{"compound": "amorphous In-Ga-Zn-O (In:Ga:Zn = 1:4:1)", "system": "O atom (bonded to 3 Ga; 2.69 Å from the defect) at an O vacancy (charge +2; the missing O was bonded to 1 In, 1 Ga and 1 Zn; nearest metals Ga at 2.4 Å, Zn at 2.6 Å, In at 2.6 Å, Ga at 2.8 Å and Ga at 2.9 Å)", "method": "HSE06 on r2SCAN geometries", "remark": "such values missed their lab check; a learned potential made the glass", "C_Q(¹⁷O) [MHz]": 7.04}
{"compound": "amorphous In-Zn mixed oxide with a molar In-to-Zn ratio of 2:1", "system": "O atom (bonded to 3 In and 1 Zn at 2.08 to 2.19 Å), melt-quench model no. 5, without defects", "method": "r²SCAN", "remark": "such values missed their lab check; a learned potential made the glass", "C_Q(¹⁷O) [MHz]": -3.47, "quadrupolar asymmetry parameter ηQ": 0.76}
{"compound": "In2O3 with an amorphous structure", "system": "O atom (bonded to 4 In; 3.38 Å from the defect) at interstitial H (charge -1; as a hydroxyl; nearest metals In at 2.5 Å, In at 2.6 Å, In at 2.8 Å, In at 2.8 Å and In at 3.0 Å)", "method": "r²SCAN", "remark": "such values missed their lab check; a learned potential made the glass; it may ionize in a larger cell; metals trap two of the electrons, and in HSE06 such forms are almost never as stable as charge +1; includes a lasting rearrangement of the glass; the sign means little, as η is near 1", "C_Q(¹⁷O) [MHz]": 1.58, "quadrupolar asymmetry parameter ηQ": 0.91}
{"compound": "amorphous In-Ga-Zn oxide (In:Ga:Zn = 2:1:3)", "system": "O atom (bonded to 2 In and 2 Zn; 2.90 Å from the defect) at interstitial H (charge +1; as a hydroxyl; nearest metals In at 2.5 Å, Zn at 2.6 Å, In at 2.6 Å, Zn at 2.7 Å and Zn at 2.8 Å)", "method": "LAK on r2SCAN geometries", "remark": "such values missed their lab check; a learned potential made the glass", "C_Q(¹⁷O) [MHz]": 2.47}
{"compound": "Ga2O3 with an amorphous structure", "system": "O atom (bonded to 3 Ga; 2.29 Å from the defect) at an O vacancy holding one H (charge +1; as H on metal; the missing O was bonded to 3 Ga; nearest metals Ga at 1.6 Å, Ga at 2.8 Å, Ga at 3.0 Å, Ga at 3.1 Å and Ga at 3.3 Å)", "method": "HSE06 on r2SCAN geometries", "remark": "such values missed their lab check; a learned potential made the glass", "C_Q(¹⁷O) [MHz]": 6.40}
{"compound": "amorphous In-Ga-Zn-O (In:Ga:Zn = 1:3:6)", "system": "O atom (bonded to 1 Ga and 3 Zn; 3.05 Å from the defect) at an O vacancy (charge 0; the missing O was bonded to 1 In, 1 Ga and 2 Zn; nearest metals Zn at 1.6 Å, Zn at 1.7 Å, In at 2.2 Å, Ga at 2.4 Å and Zn at 2.8 Å)", "method": "LAK on r2SCAN geometries", "remark": "such values missed their lab check; a learned potential made the glass", "C_Q(¹⁷O) [MHz]": 3.46}
{"compound": "amorphous In-Ga mixed oxide with a molar In-to-Ga ratio of 1:2", "system": "O atom (bonded to 1 In and 3 Ga; 3.91 Å from the defect) at interstitial H (charge -1; as H on metal; nearest metals In at 1.8 Å, Ga at 1.9 Å, Ga at 2.6 Å, In at 2.7 Å and Ga at 3.2 Å)", "method": "HSE06 on r2SCAN geometries", "remark": "such values missed their lab check; a learned potential made the glass; usually not the lowest form at this charge", "C_Q(¹⁷O) [MHz]": 1.42}
{"compound": "amorphous Ga-Zn mixed oxide with a molar Ga-to-Zn ratio of 1:2", "system": "O atom (neighbours Ga at 1.82 Å (which has 4 O), Zn at 1.93 Å (4 O), Zn at 1.95 Å (4 O); 3.23 Å from the defect) at an O vacancy holding one H (charge -1; as H on metal; the missing O was bonded to 1 Ga and 2 Zn; nearest metals Zn at 1.4 Å, Ga at 1.6 Å, Zn at 2.3 Å, Zn at 3.2 Å and Zn at 3.3 Å)", "method": "LAK on r2SCAN geometries", "remark": "such values missed their lab check; a learned potential made the glass; metals trap two of the electrons, and in HSE06 such forms are almost never as stable as charge +1", "C_Q(¹⁷O) [MHz]": 5.21, "quadrupolar asymmetry parameter ηQ": 0.84}
{"compound": "amorphous In-Ga-Zn-O (In:Ga:Zn = 5:1:3)", "system": "O atom (bonded to 1 In, 1 Ga and 2 Zn; 3.12 Å from the defect) at interstitial H (charge -1; as H on metal; nearest metals In at 2.0 Å, In at 2.0 Å, Zn at 2.6 Å, Zn at 3.0 Å and Ga at 3.2 Å)", "method": "LAK on r2SCAN geometries", "remark": "such values missed their lab check; a learned potential made the glass; usually not the lowest form at this charge", "C_Q(¹⁷O) [MHz]": -2.44}
{"compound": "low-density amorphous InGaZnO4 (5.24 g/cm³)", "system": "O atom (bonded to 1 In, 1 Ga and 1 Zn; 2.90 Å from the defect) at interstitial H (charge +1; as a hydroxyl; nearest metals Ga at 2.4 Å, Ga at 2.6 Å, In at 2.8 Å, In at 3.1 Å and Zn at 3.3 Å)", "method": "LAK on r2SCAN geometries", "remark": "such values missed their lab check; a learned potential made the glass; includes a lasting rearrangement of the glass", "C_Q(¹⁷O) [MHz]": 4.63}
{"compound": "amorphous In-Ga mixed oxide with a molar In-to-Ga ratio of 1:5", "system": "O atom (bonded to 1 In and 2 Ga; 3.99 Å from the defect) at interstitial H (charge -1; as H on metal; nearest metals Ga at 1.6 Å, Ga at 1.9 Å, Ga at 2.6 Å, Ga at 2.9 Å and Ga at 3.0 Å)", "method": "LAK on r2SCAN geometries", "remark": "such values missed their lab check; a learned potential made the glass; usually not the lowest form at this charge", "C_Q(¹⁷O) [MHz]": 4.10}
{"compound": "amorphous In-Ga-Zn-O (In:Ga:Zn = 3:2:1)", "system": "O atom (bonded to 2 In and 1 Ga; 3.20 Å from the defect) at an O vacancy (charge +2; the missing O was bonded to 4 In; nearest metals In at 2.3 Å, In at 2.4 Å, In at 2.6 Å, In at 2.7 Å and Ga at 3.3 Å)", "method": "r²SCAN", "remark": "such values missed their lab check; a learned potential made the glass; the structure isn't a minimum in HSE06", "C_Q(¹⁷O) [MHz]": 5.62, "quadrupolar asymmetry parameter ηQ": 0.56}